Computed values

compound & case & method & remark & result \\
\hline
the aqueous cleavage of the In-O bond of [In(OH)3-OSi(OH)3]⁻ (a cluster model of a silicate of In) by acid hydrolysis with H3O⁺ & 3 further explicit waters, etchant at 1 mol/L, hydrolysis & LC-ωPBE-D3(BJ)/SMD//B3LYP-D4 & this method missed its lab check; the change with temperature is unreliable; the metal has fewer neighbors than in many solids, so may react far more easily than its film; the metal may hold too few waters; ωB97M-V's barriers on metals are below measured ones; forms with a further bridge, which can be much lower, were left out & decadic logarithm of the Eyring–Polanyi rate per bond in s⁻¹ at 80 °C with etchant at 1 mol dm⁻³ 7.1; decadic logarithm of the Eyring–Polanyi rate per bond in s⁻¹ at 160 °C with etchant at 1 mol dm⁻³ 8.1 \\
aqueous reaction Si(OH)3-N(SiH3)2 + OH⁻ (Si–N scission, SiN_x cluster model) & with 3 extra explicit water molecules and 1 M etchant, via an associative route & PBE0-D3(BJ)/SMD//B3LYP-D4 & this method missed its lab check; the change with temperature is unreliable; ωB97M-V's Si-N barriers are far below those from measured etch rates & decadic logarithm of the Eyring–Polanyi rate per bond in s⁻¹ at 80 °C with etchant at 1 mol dm⁻³ 1.6 \\
water attack on cluster-modeled V2O5 (VO(OH)2-OVO(OH)2) with V-O bond rupture in aqueous solution & 3 extra explicit H2O, pure water, hydrolysis reaction & r²SCAN-D4/SMD//B3LYP-D4 & this method missed its lab check; the change with temperature is unreliable; the metal has fewer neighbors than in many solids, so may react far more easily than its film; the metal may hold too few waters; ωB97M-V's barriers on metals are below measured ones; forms with a further bridge, which can be much lower, were left out & log10(k_Eyring/s⁻¹) per bond at 80 °C in pure water 2.2; log10(k_Eyring/s⁻¹) per bond at 160 °C in pure water 2.2 \\
reaction of HF(aq) with the low-k SiOCH model cluster Si(CH3)2(OH)-OSiH3 that cleaves the Si–O bond & with 3 extra explicit water molecules and 1 M etchant, via an associative route & ωB97M-V/C-PCM//B3LYP-D4 & this method missed its lab check; the change with temperature is unreliable & decadic logarithm of the Eyring–Polanyi rate per bond in s⁻¹ at 80 °C with etchant at 1 mol dm⁻³ -2.7 \\
aqueous cleavage of the Si-O bond of Si(OH)3-OSO2OH (a cluster model of SiO2 in sulfuric acid) by water (helped by H3PO4) & with 3 extra explicit water molecules and 1 M etchant, via an associative route & PBE0-D3(BJ)/SMD//B3LYP-D4 & this method missed its lab check; the change with temperature is unreliable & decadic logarithm of the Eyring–Polanyi rate per bond in s⁻¹ at 80 °C with etchant at 1 mol dm⁻³ 5.9; decadic logarithm of the Eyring–Polanyi rate per bond in s⁻¹ at 160 °C with etchant at 1 mol dm⁻³ 7.2 \\
the aqueous cleavage of the Hf-O bond of Hf(OH)2F-OHf(OH)3 (a cluster model of HfO2) by water & 3 further explicit waters, in pure water, hydrolysis & ωB97M-V/C-PCM//B3LYP-D4 & this method missed its lab check; the change with temperature is unreliable; the metal has fewer neighbors than in many solids, so may react far more easily than its film; the metal may hold too few waters; ωB97M-V's barriers on metals are below measured ones; forms with a further bridge, which can be much lower, were left out & log10(k_Eyring/s⁻¹) per bond at 80 °C in pure water 2.4; log10(k_Eyring/s⁻¹) per bond at 160 °C in pure water 4.1 \\
aqueous-phase hydrolysis of the Ge-O linkage by H3O⁺ in the GeCl3-OGeH3 cluster representing GeO2 & with 3 extra explicit water molecules and 1 M etchant, via an associative route & ωB97M-V/C-PCM//B3LYP-D4 & this method missed its lab check; the change with temperature is unreliable & decadic logarithm of the Eyring–Polanyi rate per bond in s⁻¹ at 80 °C with etchant at 1 mol dm⁻³ -0.6; decadic logarithm of the Eyring–Polanyi rate per bond in s⁻¹ at 160 °C with etchant at 1 mol dm⁻³ 0.0 \\
aqueous cleavage of the Si-O bond of Si(OSiH3)2(CH3)-OSiH3 (a cluster model of a low-k organosilicate) by NH2OH (by its O) & with 3 extra explicit water molecules and 1 M etchant, via an associative route & LC-ωPBE-D3(BJ)/SMD//B3LYP-D4 & this method missed its lab check; the change with temperature is unreliable & decadic logarithm of the Eyring–Polanyi rate per bond in s⁻¹ at 80 °C with etchant at 1 mol dm⁻³ -3.2 \\
aqueous cleavage of the Ge-Ge bond of GeH2(GeH3)-GeH3 (a cluster model of germanium) by HF with HCl & with 3 extra waters treated explicitly, 1 mol L⁻¹ preassembled etchant, direct pathway involving no adduct & PBE0-D3(BJ)/SMD//B3LYP-D4 & this method missed its lab check; the change with temperature is unreliable; ωB97M-V's barriers for Ge and SiGe are far above those from measured etch rates & log10 of the Eyring rate constant per bond (s⁻¹) at 80 °C and 1 M preassociated etchant -12.2 \\
wet-etch step in which aqueous F⁻ breaks the Si-O bond of the SiO2 cluster model Si(OH)3-OSi(OH)3 & with 3 extra explicit water molecules and 1 M etchant, via an associative route & LC-ωPBE-D3(BJ)/SMD//B3LYP-D4 & this method missed its lab check; the change with temperature is unreliable & decadic logarithm of the Eyring–Polanyi rate per bond in s⁻¹ at 80 °C with etchant at 1 mol dm⁻³ 1.7 \\
the aqueous cleavage of the Si-Si bond of Si(SiH3)F2-SiH3 (a cluster model of silicon) by HF & 1 further explicit water, etchant at 1 mol/L, direct path with no adduct & LC-ωPBE-D3(BJ)/SMD//B3LYP-D4 & this method missed its lab check; the change with temperature is unreliable & decadic logarithm of the Eyring–Polanyi rate per bond in s⁻¹ at 80 °C with etchant at 1 mol dm⁻³ -7.4 \\
the aqueous cleavage of the Si-N bond of SiF3-N(SiH3)2 (a cluster model of silicon nitride) by water (helped by NH3) & 3 further explicit waters, etchant at 1 mol/L, associative path & PBE0-D3(BJ)/SMD//B3LYP-D4 & this method missed its lab check; the change with temperature is unreliable; ωB97M-V's Si-N barriers are far below those from measured etch rates & decadic logarithm of the Eyring–Polanyi rate per bond in s⁻¹ at 80 °C with etchant at 1 mol dm⁻³ 5.4 \\
reaction in water in which HOCl oxidizes the Si–H bond of Si(SiH3)3–H (a molecular model of silicon) & concerted oxidation with 3 additional explicit waters, etchant concentration 1 mol L⁻¹ & ωB97M-V/C-PCM//B3LYP-D4 & this method missed its lab check; the change with temperature is unreliable; B3LYP-D4 and ωB97M-V disagree, so the saddle may be misplaced & decadic logarithm of the Eyring–Polanyi rate per bond in s⁻¹ at 80 °C with etchant at 1 mol dm⁻³ -11.1 \\
the aqueous oxidation of the Si-Si bond of SiH(SiH3)2-SiH3 (a cluster model of silicon) by HO2⁻ & 3 further explicit waters, etchant at 1 mol/L, multistep oxidation & PBE0-D3(BJ)/SMD//B3LYP-D4 & this method missed its lab check; the change with temperature is unreliable & decadic logarithm of the Eyring–Polanyi rate per bond in s⁻¹ at 80 °C with etchant at 1 mol dm⁻³ 6.0 \\
Si–N bond cleavage in SiF3-N(SiH3)2 (silicon nitride cluster model) via acid hydrolysis with aqueous H3O⁺ & with 3 extra explicit water molecules and 1 M etchant, via an associative route & DLPNO-CCSD(T)/CBS//B3LYP-D4 plus ωB97M-V/SMD solvation & this method missed its lab check; the change with temperature is unreliable; ωB97M-V's Si-N barriers are far below those from measured etch rates & decadic logarithm of the Eyring–Polanyi rate per bond in s⁻¹ at 80 °C with etchant at 1 mol dm⁻³ -1.6; decadic logarithm of the Eyring–Polanyi rate per bond in s⁻¹ at 160 °C with etchant at 1 mol dm⁻³ -1.1 \\
reaction of B(OH)2–OB(OH)2 (model compound for B2O3) with HF and the H3O⁺ ion that cleaves the B–O linkage in water & with 3 extra water molecules treated explicitly, 1 mol L⁻¹ preassembled etchant, via an associative pathway & ωB97M-V/C-PCM//B3LYP-D4 & this method missed its lab check; the change with temperature is unreliable & log10 of the Eyring rate constant per bond (s⁻¹) at 80 °C and 1 M preassociated etchant 3.2 \\
H3O⁺-mediated hydrolytic cleavage of the Si–Si bond in the silicon model cluster SiH(SiH3)(OH)-SiH3 in aqueous acid & with 3 extra explicit water molecules and 1 M etchant, via an associative route & DLPNO-CCSD(T)/CBS//B3LYP-D4 plus ωB97M-V/SMD solvation & this method missed its lab check; the change with temperature is unreliable; probably too high, as the hydronium must stay beside the bond & decadic logarithm of the Eyring–Polanyi rate per bond in s⁻¹ at 80 °C with etchant at 1 mol dm⁻³ -13.6; decadic logarithm of the Eyring–Polanyi rate per bond in s⁻¹ at 160 °C with etchant at 1 mol dm⁻³ -10.7 \\
the aqueous cleavage of the Si-O bond of Si(OSiH3)(OH)2-OSiH3 (a cluster model of SiO2) by H2F3⁻ & 3 further explicit waters, etchant at 1 mol/L, associative path & r²SCAN-D4/SMD//B3LYP-D4 & this method missed its lab check; the change with temperature is unreliable & decadic logarithm of the Eyring–Polanyi rate per bond in s⁻¹ at 80 °C with etchant at 1 mol dm⁻³ 4.9 \\
wet-etch step in which aqueous F⁻ breaks the Y-O bond of the Y2O3 cluster model Y(OH)2(H2O)-OY(OH)2(H2O) & 3 additional explicit water molecules, 1 M etchant, pathway in which the metal first binds the incoming group & r²SCAN-D4/SMD//B3LYP-D4 & this method missed its lab check; the change with temperature is unreliable; the metal has fewer neighbors than in many solids, so may react far more easily than its film; the metal may hold too few waters; ωB97M-V's barriers on metals are below measured ones; forms with a further bridge, which can be much lower, were left out & decadic logarithm of the Eyring–Polanyi rate per bond in s⁻¹ at 80 °C with etchant at 1 mol dm⁻³ 3.5 \\
the aqueous cleavage of the Ge-Si bond of GeH2(SiH3)-SiH3 (a cluster model of SiGe) by HF2⁻ & 3 further explicit waters, etchant at 1 mol/L, direct path with no adduct & LC-ωPBE-D3(BJ)/SMD//B3LYP-D4 & this method missed its lab check; the change with temperature is unreliable; ωB97M-V's barriers for Ge and SiGe are far above those from measured etch rates & decadic logarithm of the Eyring–Polanyi rate per bond in s⁻¹ at 80 °C with etchant at 1 mol dm⁻³ -14.0 \\
Si(OSiH3)(CH3)2–OSiH3 + HF2⁻(aq) (Si–O cleavage, low-k SiCOH cluster model) & with 3 extra explicit water molecules and 1 M etchant, via an associative route & LC-ωPBE-D3(BJ)/SMD//B3LYP-D4 & this method missed its lab check; the change with temperature is unreliable & decadic logarithm of the Eyring–Polanyi rate per bond in s⁻¹ at 80 °C with etchant at 1 mol dm⁻³ -1.8 \\
the aqueous cleavage of the Hf-O bond of HfF3-OSi(OH)3 (a cluster model of a silicate of Hf) by F⁻ & 3 further explicit waters, etchant at 1 mol/L, a path on which the metal first binds the new group & LC-ωPBE-D3(BJ)/SMD//B3LYP-D4 & this method missed its lab check; the change with temperature is unreliable; rough, as its top isn't a saddle; the metal has fewer neighbors than in many solids, so may react far more easily than its film; the metal may hold too few waters; ωB97M-V's barriers on metals are below measured ones; forms with a further bridge, which can be much lower, were left out & decadic logarithm of the Eyring–Polanyi rate per bond in s⁻¹ at 80 °C with etchant at 1 mol dm⁻³ 4.3 \\
the aqueous cleavage of the Ga-O bond of Ga(OH)2(H2O)-OSn(OH)3 (a cluster model of an oxide of In, Ga, Zn or Sn, such as IGZO or ITO) by HF with H3O⁺ & 3 further explicit waters, etchant at 1 mol/L, its parts already together, a path on which the metal first binds the new group & LC-ωPBE-D3(BJ)/SMD//B3LYP-D4 & this method missed its lab check; the change with temperature is unreliable; the metal has fewer neighbors than in many solids, so may react far more easily than its film; the metal may hold too few waters; ωB97M-V's barriers on metals are below measured ones; forms with a further bridge, which can be much lower, were left out & log10 of the Eyring rate constant per bond (s⁻¹) at 80 °C and 1 M preassociated etchant 9.0 \\
aqueous Si-Ge scission with H3PO4 as the etching species (Si(GeH3)(OH)2-GeH3 cluster for SiGe) & with 3 extra explicit water molecules and 1 M etchant, via an associative route & r²SCAN-D4/SMD//B3LYP-D4 & this method missed its lab check; the change with temperature is unreliable; ωB97M-V's barriers for Ge and SiGe are far above those from measured etch rates & decadic logarithm of the Eyring–Polanyi rate per bond in s⁻¹ at 80 °C with etchant at 1 mol dm⁻³ 0.4; decadic logarithm of the Eyring–Polanyi rate per bond in s⁻¹ at 160 °C with etchant at 1 mol dm⁻³ 0.6 \\
oxidation of the Si–Ge bond in the SiGe cluster model SiH(GeH3)(OH)-GeH3 by HO2⁻ in water & extra explicit H2O: 3, etchant: 1 mol/L, reaction type: multistep oxidation & PBE0-D3(BJ)/SMD//B3LYP-D4 & this method missed its lab check; the change with temperature is unreliable; ωB97M-V's barriers for Ge and SiGe are far above those from measured etch rates & decadic logarithm of the Eyring–Polanyi rate per bond in s⁻¹ at 80 °C with etchant at 1 mol dm⁻³ 6.4 \\
Si–Si bond breaking by H3PO4 attack on Si(SiH3)(OH)2-SiH3 in water (cluster model for Si) & direct reaction in 1 M etchant without forming an adduct, 3 extra explicit solvent waters & ωB97M-V/C-PCM//B3LYP-D4 & this method missed its lab check; the change with temperature is unreliable & decadic logarithm of the Eyring–Polanyi rate per bond in s⁻¹ at 80 °C with etchant at 1 mol dm⁻³ -3.1; decadic logarithm of the Eyring–Polanyi rate per bond in s⁻¹ at 160 °C with etchant at 1 mol dm⁻³ -2.1 \\
aqueous reaction Si(NH2)2F-NH2 + HF + H3O⁺ (Si–N cleavage, silicon nitride cluster model) & with 3 extra water molecules treated explicitly, 1 mol L⁻¹ preassembled etchant, via an associative pathway & ωB97M-V/C-PCM//B3LYP-D4 & this method missed its lab check; the change with temperature is unreliable; a lower path may exist; ωB97M-V's Si-N barriers are far below those from measured etch rates & log10 of the Eyring rate constant per bond (s⁻¹) at 80 °C and 1 M preassociated etchant 5.2 \\
aqueous cleavage of the Ti-N bond of Ti(OOH)(OH)2-NHTi(OH)3 (a cluster model of titanium nitride in peroxide) by HF2⁻ & 3 additional explicit water molecules, 1 M etchant, pathway in which the metal first binds the incoming group & LC-ωPBE-D3(BJ)/SMD//B3LYP-D4 & this method missed its lab check; the change with temperature is unreliable; the metal has fewer neighbors than in many solids, so may react far more easily than its film; the metal may hold too few waters; ωB97M-V's barriers on metals are below measured ones; forms with a further bridge, which can be much lower, were left out & decadic logarithm of the Eyring–Polanyi rate per bond in s⁻¹ at 80 °C with etchant at 1 mol dm⁻³ 6.7 \\
aqueous cleavage of the B-N bond of B(OH)2-NHB(NH2)2 (a cluster model of boron nitride) by HF2⁻ & with 3 extra explicit water molecules and 1 M etchant, via an associative route & LC-ωPBE-D3(BJ)/SMD//B3LYP-D4 & this method missed its lab check; the change with temperature is unreliable & decadic logarithm of the Eyring–Polanyi rate per bond in s⁻¹ at 80 °C with etchant at 1 mol dm⁻³ 1.9 \\
Si-N bond breaking by H2O (aqueous, Si3N4 cluster model Si(NH2)3-NHSiH3) & neat H₂O, associative path, 3 added explicit H₂O & DLPNO-CCSD(T)/CBS//B3LYP-D4 plus ωB97M-V/SMD solvation & this method missed its lab check; the change with temperature is unreliable; ωB97M-V's Si-N barriers are far below those from measured etch rates & log10(k_Eyring/s⁻¹) per bond at 80 °C in pure water -1.2; log10(k_Eyring/s⁻¹) per bond at 160 °C in pure water -0.1 \\
Ge–Ge bond scission by HF2⁻ in water for the germanium model cluster GeH(GeH3)F–GeH3 & with 3 extra explicit water molecules and 1 M etchant, via an associative route & ωB97M-V/C-PCM//B3LYP-D4 & this method missed its lab check; the change with temperature is unreliable; ωB97M-V's barriers for Ge and SiGe are far above those from measured etch rates & decadic logarithm of the Eyring–Polanyi rate per bond in s⁻¹ at 80 °C with etchant at 1 mol dm⁻³ -10.5 \\
reaction of Ge(OH)3–OGeH3 (model compound for GeO2) with HF and the H3O⁺ ion that cleaves the Ge–O linkage in water & with 3 extra water molecules treated explicitly, 1 mol L⁻¹ preassembled etchant, via an associative pathway & ωB97M-V/C-PCM//B3LYP-D4 & this method missed its lab check; the change with temperature is unreliable & log10 of the Eyring rate constant per bond (s⁻¹) at 80 °C and 1 M preassociated etchant 4.6 \\